Calculated properties

compound & system & method & result \\
\hline
monoclinic (P21/c) ZrO2:Ce, 6.25% cation substitution, dopants in successive adjacent cation planes perpendicular to the polar phase's c direction & relaxed lattice, Zr30Ce2O64 simulation cell & r2SCAN+rVV10 & effective coordination number of Ce 6.8; mean bond length of Ce 2.253 Å; effective coordination number of Zr 6.7; mean bond length of Zr 2.146 Å; effective coordination number of O 3.4; mean bond length of O 2.151 Å \\
antipolar orthorhombic Pbca HfO2 with a cerium cation fraction of 18.8% & cell and ions relaxed to zero stress, single Hf26Ce6O64 SQS cell & r2SCAN+rVV10 & effective coordination number of Ce 6.8; mean bond length of Ce 2.268 Å; effective coordination number of Hf 6.8; mean bond length of Hf 2.141 Å; effective coordination number of O 3.4; mean bond length of O 2.157 Å \\